| Formula | Space group | Case | Theory | Remark | Magnetic moment [μ_B/atom] |
|---|---|---|---|---|---|
| NiFe | - | (110) slab, ~10 Å thick, outermost Fe replaced by Ru | PBE | - | 1.32 |
| Co(111) surface | Fm-3m | 8.0 Å thick layer | PBE | - | 1.66 |
| MnPd4Zn | P21/m | (010) surface, 8.3 Å film | LDA | not the ground state | 0.79 |
| rutile MoO2 | P42/mnm | (100) surface, 11.5 Å film | PBEsol | - | 0.15 |
| Fe4Co | I4/mmm | - | LDA | - | 2.20 |
| Heusler Co2MnSi(110) surface | Fm-3m | 3.9 Å thick layer | LDA | - | 1.15 |
| CoCu(11-20) surface | R-3m | 8.6 Å thick layer | LDA | - | 0.78 |
| MnFe2Co2(010) surface | Imm2 | 6.9 Å thick layer | PBEsol | doubtful | 1.51 |
| ramsdellite MnO2(100) surface | Pnma | 18.1 Å thick layer | r2SCAN | not the ground state | 1.00 |
| VO2 | - | (100) slab, ~11 Å thick, outermost O replaced by Se | PBEsol | - | 0.34 |
| GdYN2(110) surface | P4/mmm | 9.8 Å thick layer | PBEsol | - | 1.75 |
| MnFe2Ni | P4/mmm | (110) surface, 3.4 Å film | LDA | - | 2.22 |
| MnBi2Se2Te2 | R-3m | two-dimensional (2D) nanosheet, 2 layers thick | r2SCAN+rVV10 | - | 0.71 |
| VNbO4 | Cmmm | - | PBE+U | - | 0.32 |
| Sm2O2Te(101) surface | I4/mmm | 3.8 Å thick layer | PBEsol | - | 2.02 |
| Ni2Cu | P-3m1 | (11-20) surface, 5.0 Å film | PBE | - | 0.39 |
| CV2 | - | (10-10) slab, ~10 Å thick, outermost V replaced by Nb | PBEsol | - | 0.01 |
| CrBr3 | - | two-dimensional (2D) nanosheet | vdW-DF2 | - | 0.75 |
| tetragonal FeTe | - | - | PBE+D3(BJ) | - | 1.01 |
| epsilon-FeSi(001) surface | - | 6.6 Å thick layer | r2SCAN | - | 0.90 |
| H2NiO2 | P-3m1 | sheet, 3 layers | r2SCAN | - | 0.40 |
| Fe2As | P4/nmm | - | revPBE | - | 1.07 |
| C14 ZrMn2(10-10) surface | - | 12.6 Å thick layer | PBEsol | - | 0.45 |
| Cs2MoTlF6(110) surface | Fm-3m | 6.8 Å thick layer | r2SCAN+D3(BJ) | - | 0.30 |